Relaxed structures from a DFT study of In on Si's site at the C core of the 90° Shockley partial in SiC (F-43m)

They can include metastable forms and reference structures, such as a clean host or a free molecule. Learned potentials proposed many of the starting structures, and made any amorphous part.

The defect in the dipole's cell (C288InSi287, charge -1), relaxed in r2SCAN:
576
Lattice="15.0888 -15.1411 0.0158 16.9147 15.1411 -0.0209 0 0 12.3218" pbc="T T T"
Si 17.461 -12.283 0.011
C 12.062 -10.413 0.01
Si 13.84 -9.776 0.009
C 8.443 -7.878 0.014
C 13.827 -7.881 0.006
Si 15.61 -7.253 0.006
C 15.647 -5.362 0.005
C 20.93 -5.382 0.006
Si 22.704 -4.786 0.022
Si 6.598 -4.687 0.012
Si 17.434 -4.733 0.002
C 22.757 -2.903 0.025
C 27.853 -2.925 0.012
C 6.523 -2.796 0.007
C 17.539 -2.845 0
Si 2.874 -2.191 0.012
Si 14.031 -2.198 0.002
C 2.617 -0.305 0.033
C 14.286 -0.315 0.004
Si 0.812 0.323 0.005
Si 6.049 0.364 0.017
C 16.257 2.21 0.004
C 27.323 2.154 0.029
Si 18.056 2.842 0.002
Si 29.069 2.829 0.005
Si 12.819 2.896 0
C 18.148 4.735 0.002
C 23.551 4.682 0.02
C 12.865 4.761 0.005
Si 25.351 5.327 -0.002
Si 14.629 5.376 0.002
Si 19.952 5.354 0
C 9.341 7.239 -0.003
C 14.637 7.253 0.006
C 19.964 7.258 0.003
Si 11.106 7.848 0.019
Si 16.402 7.887 -0.001
Si 21.751 7.907 0.012
C 11.085 9.708 0.048
C 16.364 9.774 -0.004
C 21.726 9.807 0.003
Si 12.831 10.35 0.008
Si 18.128 10.41 -0.007
C 18.032 12.3 -0.014
Si 14.476 12.904 -0.014
Si 10.91 0.5 0.138
Si 23.571 2.74 0.093
Si 24.531 -2.336 0.182
C 25.068 -0.529 0.632
Si 8.81 0.506 1.166
C 26.603 -0.506 1.327
C 9.408 -2.73 1.448
C 14.744 -10.404 1.549
C 20.032 -10.366 1.53
Si 16.509 -9.769 1.548
C 11.131 -7.886 1.546
C 16.494 -7.883 1.545
C 21.778 -7.883 1.537
Si 12.93 -7.254 1.547
Si 23.548 -7.295 1.55
Si 18.264 -7.249 1.544
C 12.967 -5.352 1.547
C 18.295 -5.368 1.543
C 7.549 -5.293 1.547
Si 20.07 -4.752 1.545
Si 9.366 -4.661 1.507
Si 14.772 -4.729 1.546
C 20.152 -2.869 1.539
C 14.878 -2.837 1.547
Si 11.336 -2.152 1.526
Si 16.697 -2.204 1.539
C 22.173 -0.382 1.486
C 16.932 -0.318 1.526
Si 18.76 0.312 1.496
Si 30.182 0.312 1.516
C 3.264 2.232 1.533
C 13.637 2.218 1.543
C 18.952 2.2 1.528
C 8.445 2.319 1.465
Si 15.414 2.849 1.543
Si 20.795 2.803 1.528
Si 4.983 2.906 1.516
Si 10.196 2.946 1.524
C 15.491 4.736 1.543
C 20.845 4.71 1.54
C 26.247 4.663 1.537
C 10.218 4.793 1.538
Si 6.698 5.402 1.507
Si 11.989 5.378 1.544
Si 17.274 5.369 1.54
C 17.288 7.26 1.541
C 22.665 7.257 1.548
Si 13.749 7.87 1.547
Si 19.07 7.892 1.54
C 19.039 9.79 1.537
Si 15.465 10.394 1.538
Si 20.818 10.439 1.538
C 15.375 12.278 1.527
Si 17.111 12.931 1.525
C 16.894 14.822 1.521
C 13.075 -12.935 1.556
Si 14.826 -12.294 1.555
Si 11.132 -9.807 1.55
Si 7.544 -7.231 1.556
C 23.545 -5.45 1.559
Si 25.298 -4.848 1.628
C 3.823 -2.805 1.558
Si 21.928 -2.27 1.553
Si 26.973 -2.339 1.561
Si 5.609 -2.14 1.569
C 5.336 -0.253 1.614
C 11.751 -0.3 1.589
Si 3.481 0.347 1.564
Si 13.495 0.327 1.559
Si 26.278 2.718 1.553
Si 22.656 5.326 1.56
C 11.99 7.238 1.556
C 13.717 9.745 1.55
C 25.273 -3.012 1.722
C 24.385 2.098 1.689
Si 23.926 0.226 1.877
C 9.087 -0.276 2.892
Si 8.598 -2.103 3.021
C 29.286 -0.339 3.013
Si 21.344 0.269 3.017
Si 27.408 0.261 2.966
Si 7.577 2.948 3.014
C 7.58 4.801 3.042
C 15.726 -12.924 3.092
Si 17.47 -12.284 3.094
C 12.055 -10.422 3.088
C 17.399 -10.4 3.087
Si 13.836 -9.782 3.087
Si 19.152 -9.758 3.081
C 8.442 -7.883 3.094
C 13.826 -7.886 3.086
C 19.134 -7.887 3.082
Si 15.609 -7.255 3.085
Si 20.898 -7.273 3.08
Si 10.236 -7.232 3.083
C 15.647 -5.365 3.084
C 20.906 -5.418 3.084
C 10.256 -5.301 3.07
Si 22.673 -4.847 3.092
Si 12.08 -4.704 3.086
Si 17.434 -4.734 3.083
Si 6.65 -4.636 3.093
C 22.678 -3.024 3.089
C 27.856 -2.911 3.107
C 12.163 -2.805 3.096
C 17.536 -2.847 3.08
C 6.644 -2.665 3.091
Si 2.866 -2.192 3.089
Si 14.023 -2.192 3.09
Si 19.328 -2.222 3.077
C 2.625 -0.302 3.088
C 14.292 -0.309 3.111
C 19.545 -0.335 3.055
Si 0.826 0.325 3.073
Si 10.859 0.346 3.091
Si 16.101 0.323 3.085
C 11.008 2.236 3.059
C 16.277 2.211 3.077
C 21.653 2.157 3.096
C 27.255 2.16 3.066
C 5.822 2.354 3.068
Si 18.083 2.84 3.072
Si 29.04 2.817 3.062
Si 12.781 2.853 3.075
C 12.843 4.733 3.083
C 18.156 4.736 3.077
C 23.545 4.683 3.126
Si 25.352 5.324 3.085
Si 9.343 5.398 3.073
Si 14.616 5.362 3.081
Si 19.957 5.357 3.08
C 9.34 7.249 3.082
C 14.628 7.243 3.085
C 19.975 7.266 3.079
Si 11.11 7.84 3.103
Si 16.395 7.882 3.081
Si 21.771 7.906 3.083
C 11.097 9.688 3.131
C 16.36 9.77 3.078
C 21.76 9.835 3.075
Si 12.831 10.353 3.097
Si 18.124 10.408 3.074
C 18.027 12.298 3.066
Si 14.469 12.915 3.058
Si 6.012 0.504 3.216
Si 23.537 2.753 3.194
Si 24.361 -2.356 3.269
C 23.847 -0.525 3.733
Si 8.104 0.512 4.25
C 22.304 -0.506 4.404
C 26.74 -0.387 4.547
C 8.435 2.321 4.549
C 13.051 -12.938 4.621
Si 14.815 -12.3 4.628
C 14.739 -10.408 4.629
C 20.031 -10.362 4.63
Si 11.15 -9.783 4.629
Si 16.506 -9.773 4.627
C 11.141 -7.872 4.622
C 16.491 -7.886 4.626
C 21.779 -7.881 4.62
Si 18.261 -7.254 4.622
Si 23.549 -7.286 4.637
Si 7.542 -7.232 4.636
Si 12.935 -7.249 4.625
C 12.972 -5.351 4.621
C 18.289 -5.376 4.623
C 23.547 -5.434 4.644
C 7.548 -5.297 4.632
Si 20.063 -4.766 4.623
Si 9.363 -4.663 4.622
Si 14.776 -4.73 4.624
C 20.137 -2.894 4.621
C 3.805 -2.824 4.622
C 14.885 -2.841 4.623
C 9.401 -2.733 4.618
Si 21.911 -2.33 4.612
Si 26.962 -2.277 4.634
Si 16.699 -2.204 4.621
Si 5.574 -2.141 4.628
C 16.935 -0.319 4.62
Si 3.419 0.338 4.647
Si 13.43 0.339 4.646
Si 18.741 0.316 4.602
Si 30.157 0.309 4.573
C 3.257 2.232 4.624
C 13.625 2.22 4.617
C 18.939 2.205 4.615
Si 15.411 2.846 4.612
Si 20.774 2.818 4.624
Si 26.344 2.802 4.635
Si 4.979 2.912 4.621
Si 10.19 2.901 4.598
C 15.489 4.734 4.619
C 20.837 4.722 4.625
C 26.282 4.711 4.62
C 10.214 4.765 4.609
Si 22.649 5.341 4.65
Si 6.699 5.401 4.593
Si 11.983 5.367 4.626
Si 17.273 5.366 4.617
C 11.988 7.231 4.639
C 17.287 7.257 4.618
C 22.662 7.265 4.627
Si 13.749 7.864 4.628
Si 19.069 7.887 4.619
C 13.719 9.737 4.63
C 19.036 9.783 4.612
Si 15.464 10.395 4.617
Si 20.812 10.43 4.611
C 15.373 12.284 4.605
Si 17.111 12.933 4.603
C 16.893 14.825 4.585
Si 25.306 -4.835 4.682
C 25.284 -2.99 4.736
Si 11.293 -2.154 4.65
C 5.162 -0.279 4.682
C 11.569 -0.269 4.693
C 24.561 2.142 4.718
Si 24.99 0.254 4.951
C 7.824 -0.281 5.96
Si 8.319 -2.134 6.092
C 19.629 -0.34 6.103
C 29.365 -0.342 6.127
Si 16.084 0.322 6.149
Si 21.514 0.262 6.053
Si 27.569 0.264 6.082
C 21.684 2.157 6.14
C 5.874 2.259 6.145
Si 18.054 2.842 6.145
Si 7.587 2.935 6.102
C 7.579 4.79 6.128
Si 9.344 5.386 6.148
C 21.726 9.807 6.15
C 18.031 12.3 6.147
Si 14.472 12.907 6.145
C 15.713 -12.925 6.172
Si 17.46 -12.283 6.173
C 12.059 -10.413 6.171
C 17.397 -10.396 6.168
Si 13.837 -9.778 6.17
Si 19.149 -9.741 6.163
C 8.443 -7.875 6.176
C 13.826 -7.881 6.167
C 19.139 -7.869 6.163
Si 15.609 -7.253 6.166
Si 20.908 -7.255 6.161
Si 10.24 -7.24 6.165
C 15.646 -5.363 6.166
C 20.93 -5.384 6.166
C 10.272 -5.325 6.15
Si 22.703 -4.788 6.183
Si 6.599 -4.687 6.17
Si 12.09 -4.715 6.162
Si 17.434 -4.733 6.164
C 22.757 -2.907 6.184
C 27.849 -2.922 6.17
C 6.524 -2.796 6.165
C 12.193 -2.823 6.16
C 17.538 -2.845 6.161
Si 2.874 -2.191 6.172
Si 14.031 -2.198 6.162
Si 19.339 -2.22 6.154
C 2.616 -0.305 6.194
C 14.286 -0.315 6.162
Si 0.811 0.323 6.167
Si 6.05 0.364 6.178
C 16.256 2.21 6.15
C 27.293 2.158 6.156
C 11.066 2.345 6.152
Si 23.565 2.745 6.216
Si 29.052 2.829 6.15
Si 12.819 2.896 6.159
C 18.147 4.735 6.157
C 23.549 4.688 6.188
C 12.865 4.762 6.166
Si 25.351 5.33 6.168
Si 14.629 5.376 6.163
Si 19.951 5.355 6.166
C 9.341 7.239 6.158
C 14.637 7.253 6.167
C 19.964 7.259 6.159
Si 11.106 7.848 6.181
Si 16.401 7.887 6.161
Si 21.752 7.908 6.159
C 11.084 9.708 6.21
C 16.364 9.774 6.158
Si 12.83 10.352 6.168
Si 18.128 10.41 6.154
Si 24.533 -2.343 6.328
Si 10.91 0.5 6.298
C 25.064 -0.542 6.747
Si 8.811 0.507 7.327
C 26.594 -0.504 7.474
C 9.41 -2.725 7.608
C 8.446 2.32 7.627
C 13.057 -12.936 7.708
Si 14.815 -12.295 7.712
C 14.741 -10.405 7.71
C 20.032 -10.366 7.691
Si 11.127 -9.806 7.713
Si 16.507 -9.771 7.708
C 11.134 -7.882 7.707
C 16.493 -7.884 7.706
C 21.777 -7.883 7.698
Si 12.93 -7.254 7.708
Si 23.548 -7.294 7.711
Si 7.545 -7.215 7.718
Si 18.263 -7.25 7.704
C 12.968 -5.351 7.708
C 18.294 -5.37 7.704
C 23.545 -5.449 7.72
C 7.551 -5.281 7.706
Si 20.071 -4.753 7.705
Si 9.369 -4.654 7.668
Si 14.772 -4.73 7.707
C 20.153 -2.872 7.7
C 3.824 -2.806 7.716
C 14.876 -2.838 7.708
Si 21.932 -2.268 7.714
Si 26.968 -2.334 7.718
Si 16.692 -2.206 7.699
Si 5.609 -2.139 7.729
Si 11.337 -2.15 7.687
C 22.177 -0.382 7.652
C 11.752 -0.298 7.749
C 16.921 -0.321 7.684
Si 3.48 0.346 7.725
Si 13.495 0.327 7.719
Si 18.744 0.309 7.656
Si 30.173 0.312 7.674
C 24.486 2.027 7.664
C 3.263 2.231 7.695
C 13.639 2.218 7.7
C 18.909 2.199 7.668
Si 26.267 2.708 7.696
Si 15.416 2.848 7.699
Si 20.742 2.795 7.686
Si 4.983 2.906 7.677
Si 10.197 2.946 7.685
C 15.492 4.735 7.702
C 20.844 4.713 7.7
C 26.246 4.669 7.699
C 10.219 4.794 7.699
Si 6.698 5.403 7.668
Si 11.989 5.378 7.705
Si 17.275 5.367 7.7
Si 22.655 5.376 7.722
C 11.99 7.24 7.718
C 17.29 7.259 7.701
C 22.656 7.297 7.689
Si 13.749 7.87 7.708
Si 19.073 7.892 7.7
C 13.716 9.746 7.711
C 19.041 9.79 7.696
Si 15.464 10.394 7.698
Si 20.82 10.439 7.694
C 15.373 12.279 7.686
Si 17.109 12.931 7.685
C 16.889 14.822 7.681
Si 25.295 -4.843 7.789
C 5.336 -0.252 7.774
C 25.268 -3.006 7.882
Si 23.945 0.235 8.002
C 9.089 -0.273 9.054
Si 27.397 0.262 9.132
C 15.719 -12.925 9.25
C 12.053 -10.423 9.249
C 17.398 -10.4 9.248
Si 13.833 -9.784 9.248
Si 19.151 -9.759 9.242
C 13.825 -7.887 9.247
C 19.134 -7.887 9.243
Si 15.608 -7.257 9.246
Si 20.898 -7.272 9.241
Si 10.244 -7.213 9.244
C 15.645 -5.368 9.245
C 20.907 -5.416 9.246
C 10.265 -5.286 9.231
Si 12.084 -4.698 9.247
Si 17.43 -4.738 9.243
C 17.528 -2.856 9.24
Si 2.866 -2.194 9.25
Si 19.316 -2.233 9.236
Si 8.6 -2.1 9.182
C 19.515 -0.363 9.213
C 2.624 -0.303 9.249
C 29.281 -0.339 9.174
Si 0.823 0.324 9.232
Si 16.096 0.322 9.246
Si 21.298 0.252 9.172
C 21.415 2.089 9.243
C 11.01 2.237 9.22
C 16.268 2.209 9.238
C 27.246 2.158 9.229
C 5.822 2.354 9.229
Si 18.069 2.837 9.232
Si 29.029 2.815 9.223
Si 7.577 2.949 9.175
Si 12.785 2.853 9.236
C 12.845 4.733 9.244
C 18.155 4.734 9.238
C 7.58 4.802 9.203
Si 9.343 5.399 9.234
Si 14.618 5.361 9.242
Si 19.959 5.357 9.24
Si 25.353 5.371 9.242
C 14.63 7.242 9.246
C 9.34 7.25 9.243
C 19.977 7.269 9.239
Si 16.398 7.881 9.241
Si 21.771 7.92 9.244
C 16.361 9.769 9.238
C 21.76 9.845 9.236
Si 18.125 10.407 9.235
C 18.027 12.297 9.226
Si 14.467 12.915 9.219
Si 17.466 -12.284 9.253
C 8.464 -7.841 9.255
Si 22.674 -4.843 9.253
Si 6.652 -4.628 9.254
C 22.682 -3.019 9.251
C 27.853 -2.909 9.266
C 12.166 -2.801 9.257
C 6.646 -2.66 9.252
Si 14.022 -2.19 9.251
C 14.289 -0.309 9.272
Si 10.861 0.347 9.252
C 23.551 4.924 9.273
Si 11.11 7.844 9.264
C 11.095 9.693 9.293
Si 12.83 10.355 9.257
Si 24.363 -2.341 9.433
Si 6.013 0.504 9.376
In 23.497 2.76 9.416
C 23.859 -0.506 9.901
Si 8.104 0.512 10.411
C 22.304 -0.497 10.557
C 26.75 -0.396 10.724
Si 30.155 0.308 10.733
C 8.436 2.322 10.71
C 16.893 14.824 10.746
C 13.048 -12.939 10.784
Si 14.812 -12.3 10.788
C 14.738 -10.409 10.789
C 20.031 -10.362 10.791
Si 11.147 -9.784 10.789
Si 16.505 -9.773 10.788
C 11.144 -7.87 10.783
C 16.491 -7.887 10.787
C 21.78 -7.88 10.782
Si 18.261 -7.254 10.783
Si 23.549 -7.283 10.798
Si 7.544 -7.218 10.796
Si 12.936 -7.249 10.786
C 12.973 -5.351 10.782
C 18.289 -5.376 10.784
C 23.547 -5.431 10.806
C 7.55 -5.286 10.795
Si 20.064 -4.765 10.784
Si 25.305 -4.828 10.846
Si 9.366 -4.657 10.783
Si 14.775 -4.73 10.785
C 20.138 -2.894 10.781
C 3.806 -2.824 10.785
C 14.883 -2.842 10.785
C 9.402 -2.728 10.78
Si 21.912 -2.322 10.771
Si 26.968 -2.278 10.8
Si 11.294 -2.152 10.812
Si 16.695 -2.206 10.781
Si 5.574 -2.14 10.79
C 5.162 -0.278 10.843
C 16.926 -0.322 10.783
Si 3.418 0.338 10.808
Si 13.431 0.339 10.808
Si 18.728 0.312 10.763
C 3.256 2.232 10.783
C 13.627 2.22 10.782
C 18.898 2.203 10.795
Si 15.414 2.845 10.779
Si 20.725 2.807 10.781
Si 26.368 2.791 10.834
Si 4.979 2.912 10.781
Si 10.192 2.901 10.759
C 15.49 4.733 10.782
C 20.838 4.722 10.784
C 26.28 4.71 10.78
C 10.215 4.766 10.769
Si 6.699 5.402 10.754
Si 11.984 5.367 10.787
Si 17.275 5.363 10.779
Si 22.649 5.386 10.803
C 11.989 7.231 10.799
C 17.289 7.255 10.78
C 22.653 7.304 10.808
Si 13.749 7.864 10.788
Si 19.071 7.887 10.78
C 13.719 9.737 10.79
C 19.037 9.783 10.775
Si 15.464 10.395 10.777
Si 20.814 10.429 10.776
C 15.373 12.284 10.764
Si 17.111 12.932 10.764
C 25.284 -2.98 10.906
C 11.57 -0.268 10.855
C 24.692 2.069 11.104
Si 25.012 0.234 11.159
C 7.824 -0.281 12.121
Si 21.516 0.264 12.203
C 15.714 -12.925 12.332
C 17.397 -10.396 12.329
Si 19.149 -9.741 12.323
C 19.139 -7.868 12.324
Si 20.909 -7.253 12.322
Si 10.24 -7.241 12.323
C 10.272 -5.325 12.311
Si 12.09 -4.715 12.322
C 12.193 -2.823 12.322
Si 19.339 -2.219 12.312
Si 8.319 -2.134 12.254
C 19.63 -0.339 12.261
C 29.374 -0.345 12.293
Si 16.085 0.322 12.314
Si 27.583 0.26 12.254
C 21.686 2.158 12.293
C 5.874 2.259 12.305
C 11.066 2.345 12.314
Si 7.586 2.935 12.262
C 7.579 4.79 12.288
Si 9.344 5.386 12.308
